Ag2Cr5Ge4O14 (space group P1, no. 1)
functional: DFT (r2SCAN)
magnetic moment: 0.16 μB per atom